BN [F-43m], silicon interstitial (Siᵢ), neutral, 1e20 defects/cm³ by PBEsol (partly with r2SCAN force constants) + T-matrix and Boltzmann transport (remark: the same calculation in r2SCAN missed its lab check; from a small supercell, whose images affect the defect strongly) → mean phonon-defect scattering rate from the force-constant change alone (3 THz) 10 ns⁻¹, mean phonon-defect scattering rate from the force-constant change alone (4 THz) 69 ns⁻¹, mean phonon-defect scattering rate from the force-constant change alone (6 THz) 360 ns⁻¹, mean phonon-defect scattering rate from the force-constant change alone (8 THz) 110 ns⁻¹, mean phonon-defect scattering rate from the force-constant change alone (12 THz) 190 ns⁻¹, mean phonon-defect scattering rate from the force-constant change alone (16 THz) 190 ns⁻¹